crystal	space group	functional	result
ZnNi2TeO6	Pnnm	r2SCAN+U	electric field gradient Vzz at Zn -17.1 ×10²¹ V/m²; EFG asymmetry (Zn) 0.28; magnitude of the Zn quadrupole coupling constant 50.5 MHz; highest nuclear quadrupole resonance frequency of zinc 14.9 MHz; electric field gradient Vzz at Ni -0.98 ×10²¹ V/m²; EFG asymmetry (Ni) 0.38
CaHfSb2	R-3m	r2SCAN+rVV10	electric field gradient Vzz at Ca 0.24 ×10²¹ V/m²; EFG asymmetry (Ca) 0.00; magnitude of the Ca quadrupole coupling constant 0.233 MHz; highest nuclear quadrupole resonance frequency of calcium 0.050 MHz; electric field gradient Vzz at Hf -6.37 ×10²¹ V/m²; EFG asymmetry (Hf) 0.00
Sr₃Pt₃Cu	C2/m	DFT (r2SCAN)	electric field gradient Vzz at Cu 5.21 ×10²¹ V/m²; EFG asymmetry (Cu) 0.16; magnitude of the Cu quadrupole coupling constant 27.7 MHz; highest nuclear quadrupole resonance frequency of copper 13.9 MHz
Cs₂KNaSe₂	Ibam	r2SCAN+rVV10	electric field gradient Vzz at Cs 4.55 ×10²¹ V/m²; EFG asymmetry (Cs) 0.41; magnitude of the Cs quadrupole coupling constant 0.378 MHz; highest nuclear quadrupole resonance frequency of cesium 0.080 MHz; electric field gradient Vzz at K -1.46 ×10²¹ V/m²; EFG asymmetry (K) 0.06
W3MnB4	Pmm2	DFT (r2SCAN)	electric field gradient Vzz at Mn -1.42 ×10²¹ V/m²; EFG asymmetry (Mn) 0.06; magnitude of the Mn quadrupole coupling constant 11.3 MHz; highest nuclear quadrupole resonance frequency of manganese 3.40 MHz
LaPt7Sb2P2	I4/mmm	DFT (r2SCAN)	electric field gradient Vzz at La -11.2 ×10²¹ V/m²; EFG asymmetry (La) 0.00; magnitude of the La quadrupole coupling constant 55.6 MHz; highest nuclear quadrupole resonance frequency of lanthanum 11.9 MHz; electric field gradient Vzz at Sb -18.0 ×10²¹ V/m²; EFG asymmetry (Sb) 0.00
NaAgIn₂S₄	I4̄	r2SCAN+rVV10	electric field gradient Vzz at S -10.0 ×10²¹ V/m²; EFG asymmetry (S) 0.59; magnitude of the S quadrupole coupling constant 16.8 MHz; highest nuclear quadrupole resonance frequency of sulfur 8.89 MHz
ZrTi₂Se₄	C2/m	DFT (r2SCAN)	electric field gradient Vzz at Zr -9.45 ×10²¹ V/m²; EFG asymmetry (Zr) 0.39; magnitude of the Zr quadrupole coupling constant 40.2 MHz; highest nuclear quadrupole resonance frequency of zirconium 11.7 MHz; electric field gradient Vzz at Ti -2.62 ×10²¹ V/m²; EFG asymmetry (Ti) 0.32
La₂NiGeO₆	P2₁/c	r2SCAN+U	electric field gradient Vzz at La -10.8 ×10²¹ V/m²; EFG asymmetry (La) 0.16; magnitude of the La quadrupole coupling constant 54.0 MHz; highest nuclear quadrupole resonance frequency of lanthanum 11.6 MHz; electric field gradient Vzz at Ni -0.124 ×10²¹ V/m²; EFG asymmetry (Ni) 1
Ti₄Rh₂In₅	P2/m	DFT (r2SCAN)	electric field gradient Vzz at Rh 8.91 ×10²¹ V/m²; EFG asymmetry (Rh) 0.38
Fe₃Co₄Rh	P4/mmm	DFT (r2SCAN)	electric field gradient Vzz at Co 0.44 ×10²¹ V/m²; EFG asymmetry (Co) 0.02; magnitude of the Co quadrupole coupling constant 4.47 MHz; highest nuclear quadrupole resonance frequency of cobalt 0.957 MHz; electric field gradient Vzz at Rh 2.13 ×10²¹ V/m²; EFG asymmetry (Rh) 0.00
CsRbHBr₃	Cmcm	r2SCAN+rVV10	electric field gradient Vzz at Cs 6.22 ×10²¹ V/m²; EFG asymmetry (Cs) 0.66; magnitude of the Cs quadrupole coupling constant 0.516 MHz; highest nuclear quadrupole resonance frequency of cesium 0.105 MHz; electric field gradient Vzz at Rb -6.36 ×10²¹ V/m²; EFG asymmetry (Rb) 0.25
ordered Mg₀.₂₅Cd₀.₇₅O	P4̄3m	DFT (r2SCAN)	electric field gradient Vzz at Mg 0.00 ×10²¹ V/m²; electric field gradient Vzz at Cd 5.59 ×10²¹ V/m²; EFG asymmetry (Cd) 0.00; electric field gradient Vzz at O -1.83 ×10²¹ V/m²; EFG asymmetry (O) 0.00; magnitude of the O quadrupole coupling constant 1.13 MHz
ScNi₂RuB	P4/mmm	DFT (r2SCAN)	electric field gradient Vzz at B -0.17 ×10²¹ V/m²; EFG asymmetry (B) 0.00; magnitude of the B quadrupole coupling constant 0.165 MHz; highest nuclear quadrupole resonance frequency of boron 0.083 MHz
Cs₃Ce₂YSe₆	C2/m	r2SCAN+rVV10	electric field gradient Vzz at Y 1.39 ×10²¹ V/m²; EFG asymmetry (Y) 0.10
CaMgPd₂	P4/mmm	DFT (r2SCAN)	electric field gradient Vzz at Ca -2.14 ×10²¹ V/m²; EFG asymmetry (Ca) 0.00; magnitude of the Ca quadrupole coupling constant 2.12 MHz; highest nuclear quadrupole resonance frequency of calcium 0.453 MHz; electric field gradient Vzz at Mg 0.03 ×10²¹ V/m²; electric field gradient Vzz at Pd 2.00 ×10²¹ V/m²
ZrO2	Pca21	DFT (r2SCAN)	electric field gradient Vzz at Zr -4.24 ×10²¹ V/m²; EFG asymmetry (Zr) 0.93; magnitude of the Zr quadrupole coupling constant 18.1 MHz; highest nuclear quadrupole resonance frequency of zirconium 4.83 MHz
NaPtTeO6	P-31c	DFT (r2SCAN)	electric field gradient Vzz at Na -0.41 ×10²¹ V/m²; EFG asymmetry (Na) 0.01; magnitude of the Na quadrupole coupling constant 1.03 MHz; highest nuclear quadrupole resonance frequency of sodium 0.514 MHz; electric field gradient Vzz at Te 8.18 ×10²¹ V/m²; EFG asymmetry (Te) 0.01
FeOTe	Cmmm	DFT (r2SCAN)	electric field gradient Vzz at Fe -4.39 ×10²¹ V/m²; EFG asymmetry (Fe) 0.09; electric field gradient Vzz at O -5.34 ×10²¹ V/m²; EFG asymmetry (O) 0.09; magnitude of the O quadrupole coupling constant 3.31 MHz; highest nuclear quadrupole resonance frequency of oxygen 0.991 MHz
CsCdAuS₂	Cmme	r2SCAN+rVV10	electric field gradient Vzz at Cs 3.10 ×10²¹ V/m²; EFG asymmetry (Cs) 0.06; magnitude of the Cs quadrupole coupling constant 0.257 MHz; highest nuclear quadrupole resonance frequency of cesium 0.055 MHz; electric field gradient Vzz at Cd 5.83 ×10²¹ V/m²; EFG asymmetry (Cd) 0.02
Rb₂K₃AgBr₆	C2/m	r2SCAN+rVV10	electric field gradient Vzz at Rb 1.35 ×10²¹ V/m²; EFG asymmetry (Rb) 0.69; magnitude of the Rb quadrupole coupling constant 4.35 MHz; highest nuclear quadrupole resonance frequency of rubidium 2.34 MHz; electric field gradient Vzz at Ag -4.82 ×10²¹ V/m²; EFG asymmetry (Ag) 0.20
Sr₃Pb(CO₃)₄	R32	DFT (r2SCAN)	electric field gradient Vzz at Sr -4.36 ×10²¹ V/m²; EFG asymmetry (Sr) 0.25; magnitude of the Sr quadrupole coupling constant 32.1 MHz; highest nuclear quadrupole resonance frequency of strontium 5.33 MHz; electric field gradient Vzz at Pb -6.85 ×10²¹ V/m²; EFG asymmetry (Pb) 0.00
NiAsSe	P2₁/c	DFT (r2SCAN)	electric field gradient Vzz at Ni 2.26 ×10²¹ V/m²; EFG asymmetry (Ni) 0.15; magnitude of the Ni quadrupole coupling constant 8.84 MHz; highest nuclear quadrupole resonance frequency of nickel 4.44 MHz; electric field gradient Vzz at As 19.6 ×10²¹ V/m²; EFG asymmetry (As) 0.25
Co₂ZnAl	P4/mmm	DFT (r2SCAN)	electric field gradient Vzz at Co -0.61 ×10²¹ V/m²; EFG asymmetry (Co) 0.03; magnitude of the Co quadrupole coupling constant 6.22 MHz; highest nuclear quadrupole resonance frequency of cobalt 1.33 MHz; electric field gradient Vzz at Zn 0.69 ×10²¹ V/m²; EFG asymmetry (Zn) 0.79
Sr2Ag2Al	Fdd2	DFT (r2SCAN)	electric field gradient Vzz at Sr 3.48 ×10²¹ V/m²; EFG asymmetry (Sr) 0.92; magnitude of the Sr quadrupole coupling constant 25.6 MHz; highest nuclear quadrupole resonance frequency of strontium 3.96 MHz; electric field gradient Vzz at Ag -10.1 ×10²¹ V/m²; EFG asymmetry (Ag) 0.84
Zr₂TiNi₂Pd₂As₄	Pm	DFT (r2SCAN)	electric field gradient Vzz at Ti -1.23 ×10²¹ V/m²; EFG asymmetry (Ti) 0.59; magnitude of the Ti quadrupole coupling constant 7.33 MHz; highest nuclear quadrupole resonance frequency of titanium 1.51 MHz
CrSnTaO₆	P3̄1c	r2SCAN+U	electric field gradient Vzz at Ta 11.6 ×10²¹ V/m²; EFG asymmetry (Ta) 0.00; magnitude of the Ta quadrupole coupling constant 888 MHz; highest nuclear quadrupole resonance frequency of tantalum 190 MHz; electric field gradient Vzz at O 6.85 ×10²¹ V/m²; EFG asymmetry (O) 0.93
CsNiP₃O₉	R3	r2SCAN+U	electric field gradient Vzz at Cs -16.9 ×10²¹ V/m²; EFG asymmetry (Cs) 0.00; magnitude of the Cs quadrupole coupling constant 1.41 MHz; highest nuclear quadrupole resonance frequency of cesium 0.301 MHz; electric field gradient Vzz at Ni 0.23 ×10²¹ V/m²; EFG asymmetry (Ni) 0.00
SrCaPt2Sn4	Amm2	DFT (r2SCAN)	electric field gradient Vzz at Sr -5.16 ×10²¹ V/m²; EFG asymmetry (Sr) 0.91; magnitude of the Sr quadrupole coupling constant 38.0 MHz; highest nuclear quadrupole resonance frequency of strontium 5.89 MHz; electric field gradient Vzz at Ca -2.01 ×10²¹ V/m²; EFG asymmetry (Ca) 0.78
YCoSn2	Immm	DFT (r2SCAN)	electric field gradient Vzz at Co -2.75 ×10²¹ V/m²; EFG asymmetry (Co) 0.71; magnitude of the Co quadrupole coupling constant 27.9 MHz; highest nuclear quadrupole resonance frequency of cobalt 5.66 MHz
Sc3Fe2Si4	C2/m	DFT (r2SCAN)	electric field gradient Vzz at Fe 3.80 ×10²¹ V/m²; EFG asymmetry (Fe) 0.33
Ir2S3	R-3c	DFT (r2SCAN)	electric field gradient Vzz at S -4.69 ×10²¹ V/m²; EFG asymmetry (S) 0.11; magnitude of the S quadrupole coupling constant 7.87 MHz; highest nuclear quadrupole resonance frequency of sulfur 3.94 MHz